[RPBE on r²SCAN geometries] TiSi₂ (Cmcm), osmium impurity atoms dissolved, chemical potentials bounded by the elemental phases or spontaneous vacancy formation, competing compounds not considered (remark: the same calculation in r2SCAN missed its lab check; this route is in doubt): equilibrium Ea for Ti-vacancy-assisted diffusion from the ground-state site, Ti-rich = 8.86 eV, activation energy for Ti-vacancy-mediated diffusion at equilibrium under Si-rich conditions, referenced to the most stable site = 5.41 eV
[RPBE on r²SCAN geometries] TiN (Fm3̄m), osmium impurity atoms dissolved, chemical potentials bounded by the elemental phases or spontaneous vacancy formation, competing compounds not considered (remark: the same calculation in r2SCAN missed its lab check): equilibrium Ea for Ti-vacancy-assisted diffusion from the ground-state site, Ti-rich = 4.70 eV, activation energy for N-vacancy-mediated diffusion at equilibrium under Ti-rich conditions, referenced to the most stable site = 3.89 eV, activation energy for Ti-vacancy-mediated diffusion at equilibrium under N-rich conditions, referenced to the most stable site = 2.94 eV, equilibrium Ea for N-vacancy-assisted diffusion from the ground-state site, N-rich = 9.18 eV